Computed values

When calcium selenate (CaSeO₄) [I4₁/a] is calculated with r2SCAN+rVV10, the magnetic moment per atom is 0.0 μB per atom.
We ran r2SCAN meta-GGA on Ir₂Y₂Ge [C2/c] and found that its calculated E_gap is 0.0 eV.
We ran r2SCAN meta-GGA on Li3AuBi [P21/m] and found that its crystallographic density Dx is 7.70 g/cc, its formation energy with respect to competing phases is 20 meV/atom, its cohesive energy (E_coh) is 2.62 eV per atom and its DOS(EF) is 0.21 per eV per atom.
When Al₅Ag₄Ca₃Si₂ [Immm] is calculated with r2SCAN meta-GGA, the mean atomic volume is 20 Å³ per atom.
When Pt₆MnSc [P4/mmm] is calculated with r2SCAN meta-GGA, the E_form is -0.8 eV per atom.
When a K₆Si₂OS₆(010) slab [P2₁/c] is calculated with r2SCAN meta-GGA, the surface energy γ is 0.3 J m⁻².
When a FeMnCaGe₂(104) slab [I-4m2] is calculated with r2SCAN meta-GGA, the surface energy γ is 1.1 J m⁻².
We ran r2SCAN meta-GGA on Ga₂Mn₃Tm₃Si [P-62m] (remark: 4f moments left out) and found that its largest atomic magnetic moment is 3.79 Bohr magnetons, its magnetization is 0.00 T, its magnitude of the spin polarization at the Fermi level is 0.00 % and its E(lowest non-FM order) − E(FM) is -144 meV per magnetic atom.